Calculated properties

| Formula | Space group | System | Theory | Remark | Result |
|---|---|---|---|---|---|
| Pb3Ge2Sn | P3m1 | - | PET-OMAD-S (machine-learned potential) | - | volume per atom 33.6 Å³/atom |
| Al$_{3}$P$_{2}$As | No. 156 | - | SevenNet-0 (machine-learned potential) | without LO-TO splitting | highest Γ-point phonon frequency 406 cm⁻¹ |
| SrBa$_{2}$F$_{6}$ | No. 164 | - | DFT (PBEsol) | doubtful | hole conductivity effective mass (directional harmonic mean) 5.663 m_e |
| α-TiPt | - | - | DFT (PBEsol) | - | N(E) within ~0.2 eV of E$_{F}$ 0.986 states/eV per atom; mean carrier speed at the Fermi energy 3.414 10⁵ m/s; intraband plasma frequency ω$_{p}$ (isotropic average) 5.022 eV; ρ × λ (directional average) 8.306 10⁻¹⁶ Ω m² |
| VReSe$_{2}$S$_{2}$ | - | sheet, uniaxial strain of +1% in the sheet plane, transverse to the shortest primitive vector | PW91 | doubtful | valence band maximum below the vacuum level 5.28 eV |
| beta-Fe$_{2}$Ge | - | - | DFT (PBEsol) | - | E$_{f}$ -0.09 eV atom⁻¹ |
| GeBi$_{2}$Sb$_{2}$Te$_{7}$ | No. 156 | - | rev-vdW-DF2 | - | E$_{f}$ -0.16 eV atom⁻¹ |
| Zn$_{6}$GaAl$_{3}$O$_{12}$ | No. 8 | uniaxial [001] strain of -1% | DFT (PBE) | - | a 28.09 Å; b 3.183 Å; c-axis lattice parameter 5.426 Å; calculated density 5.043 g/cm³; average distance from each atom to its closest neighbor 1.946 Å; shortest Al–X distance (X in the first shell) 1.777 Å |
| LuNiGa$_{4}$ | No. 63 | - | DFT (PBE) | - | magnetic moment 0.00 Bohr magnetons per atom |
| HgCoVO$_{4}$ | No. 63 | - | PBE+U | - | volume per atom 13.0 Å³/atom |
| In$_{8}$Se$_{5}$S$_{3}$ | No. 156 | - | BLYP+D3 | - | m$_{e}$* 0.09 m_e |
| K$_{2}$TaNbO$_{6}$ | No. 6 | -2.25% equibiaxial strain in (001) | PET-MAD-S 1.6 (machine-learned potential) | - | volume per atom 12.8 Å³/atom |